Computed values

splitting of Ge(OH)F<sub>2</sub>-OSiH<sub>3</sub> (model cluster for the oxide of SiGe) at its Ge–O bond by HF together with H<sub>3</sub>O⁺ in aqueous medium, reactants plus 3 explicit H2O, preformed etchant complex conc. 1 M, associative mechanism by LC-ωPBE-D3(BJ)/SMD//B3LYP-D4 (remark: this method missed its lab check) -> G<sub>rel</sub> of the reactant complex (RC) at 25 °C, with the infinitely separated reactants set to zero 29.4 kJ mol⁻¹, relative Gibbs energy of intermediate 1 (adduct, 25 °C, separated reactants = 0) 12.8 kJ mol⁻¹, ΔG<sub>TS2</sub> (Ge-O bond forming + H transfer, T = 25 °C, relative to the free reactants) 31.2 kJ mol⁻¹, ΔG of the second intermediate vs. separated reactants (adduct, 25 °C) -5.7 kJ mol⁻¹, ΔG(INT3, adduct) vs. separated reactants at 25 °C 2.4 kJ mol⁻¹, ΔG(TS4) vs. separated reactants (Ge–O cleavage, 25 °C) 36.1 kJ mol⁻¹
zinc-blende ZnSe [F-43m], C on Se's site, charge -2 by PBEsol -> isotropic on-site force constant of C 16.2 eV/Å²